First-principles data

- monoclinic AgZnGaTe3(010) surface [Cm], 10.8 Å film: PBEsol+D3(BJ) electron affinity χ 3.93 eV
- monoclinic KAlS2(001) surface [C2/c], 5.1 Å film: GGA-PBEsol (remark: doubtful: the cells may differ in a second way, such as a distortion that only some of them made, so their differences needn't come from the stated change) electron affinity χ 2.08 eV
- monoclinic CuIrS2(100) surface [C2/m], 5.8 Å film: r²SCAN (remark: doubtful: the cells may differ in a second way, such as a distortion that only some of them made, so their differences needn't come from the stated change) electron affinity χ 3.69 eV
- Sr4Bi2O [I4mm], (100) surface, 9.9 Å film: r²SCAN electron affinity χ 2.36 eV